First-principles data

formula, symmetry, system, method, remark, result
tetragonal NiCo₄Zr₅ (001) surface, P4/mmm, -, RPBE, -, RPBE ΔE_ads(*H) -0.71 eV; OH adsorption energy (RPBE) -1.85 eV; RPBE ΔΔE_ads (H − OH) 1.13 eV
rhombohedral Al₃₆FeTi₃₆Zr₃₅, R3̄m, -, r²SCAN, -, volume per atom 18.4 Å^3/atom
weberite-type TaDy₃O₇, C222₁, -, "the study of doping limits (r²SCAN, against HSE06's band edges)", -, CBM energy minus n-type Fermi-level pinning energy 1.02 eV; p-type pinning energy relative to the VBM 1.27 eV
Dion–Jacobson Nb₃Sr₂RbO₁₀ (001) surface, -, -, r²SCAN, -, E_vac − E_VBM 4.88 eV
cubic RhAsPo, P2₁3, -, r²SCAN, -, volume per atom 21.1 Å^3/atom
triclinic Fe₁₅WP₆₄, P1, -, r²SCAN, -, ΔE_f -0.30 eV/atom
orthorhombic SnGeO₄ (110) surface, Cmmm, -, r²SCAN, -, surface energy σ 1.29 J/m^2
Al2Mo3O12, Pbcn, element: O, r²SCAN+U, -, O vacancy formation energy E_vac at the surface 3.94 eV
hexagonal GaAgLi, P6₃/mmc, -, HSE06, -, theoretical band gap E_g 0.00 eV
Pb2BrCl3, C2/m, -, r²SCAN+rVV10, -, net magnetic moment μ 0.00 μ_B/atom
cubic Nb₃Sb₂Te₅ (100) surface, I4̄3m, -, r²SCAN, -, work function 4.79 eV
Na2MgGeTe4, I-42m, -, r²SCAN, -, shear modulus G 6 GPa; elastic modulus (E) 17 GPa
orthorhombic AlZnPS, Pca2₁, -, HSE06, -, theoretical minimum direct energy gap 3.59 eV
padmaite (PdBiSe), -, -, r²SCAN, -, net magnetic moment μ 0.00 μ_B/atom
monoclinic ZnAg₃Ca₂, Cm, -, r²SCAN, -, net magnetic moment μ 0.00 μ_B/atom
MgHg2S3, Imm2, Ge on S's site, "r²SCAN+rVV10, against HSE06's band edges", -, "donor ionization energy 0.52 eV; defect acceptor level above the valence band edge 1.42 eV; trap depth of the deepest defect level, relative to the nearest band edge 0.67 eV"
cubic WNa₂O₄, Fd3̄m, neutral oxygen vacancy (V_O), r²SCAN, -, M_tot(with vacancy) − M_tot(pristine) 0.00 Bohr magnetons
MnP-type ZrTe, -, -, r²SCAN+rVV10, -, shear modulus G 51 GPa; elastic modulus (E) 130 GPa
triclinic NiNb₄₈Si₁₅, P1, -, r²SCAN, -, shear modulus G 74 GPa; elastic modulus (E) 197 GPa
cinnabar (HgS), -, sodium incorporated on the mercury sublattice (Na_Hg), "r²SCAN+rVV10, against HSE06's band edges", -, "trap depth of the deepest defect level, relative to the nearest band edge 0.30 eV; donor ionization energy 1.91 eV; dopant acceptor level above the VBM 0.30 eV"
orthorhombic ZnSr₂S₃, Pnma, gold incorporated on the zinc sublattice (Au_Zn), "the study of a defect (r²SCAN, against HSE06's band edges, with one trapped carrier's self-interaction removed)", -, "formation energy of the defect with the Fermi level at mid-gap, under growth conditions that favour it 0.22 eV"
rhombohedral Zn₁₅Au₂Nd₂, R3̄m, -, r²SCAN, -, volume per atom 16.3 Å^3/atom
orthorhombic MoB, -, -, "RPA on RPBE's orbitals, for r²SCAN+rVV10's lowest face", -, E_surf (RPA) 2.94 J/m^2
orthorhombic Cu₃₂Ba₁₆O₃₁S, Imm2, -, HSE06, -, theoretical band gap E_g 2.60 eV
Bi6TeO12, R-3, -, r²SCAN+rVV10, -, net magnetic moment μ 0.00 μ_B/atom
hexagonal MnZr₆Te₂, P6̄2m, -, r²SCAN, -, density 7.32 g/cc; decomposition energy (negative if stable) -10 meV per atom; cohesive energy 5.20 eV/atom; density of states at the Fermi energy 0.59 per eV per atom
Y3ScO6, Ia-3, -, r²SCAN, -, theoretical band gap E_g 4.33 eV
rhombohedral NpTm₆O₁₂, R3̄, -, r²SCAN, 4f moments left out; the magnetic order is undecided, maximum magnetic moment on an individual atom 1.02 Bohr magnetons; J_s 0.05 T; energy advantage of parallel spin alignment over the best alternative arrangement 0.0 meV per magnetic atom
cubic Cd₄TeS₃, P4̄3m, -, r²SCAN, -, B_0 54 GPa
HoNi5Ga7, Imm2, "(001) surface, no spin", r²SCAN, -, surface energy σ 1.36 J/m^2
rhombohedral AlZn₁₆Ca₂, R3m, -, RPBE, relaxed again to a volume 9% larger than its try's, RPBE ΔE_ads(*N) 0.03 eV
tetragonal Zr₃GeO₈, I4̄2m, -, GGA-PBEsol, -, theoretical minimum direct energy gap 4.20 eV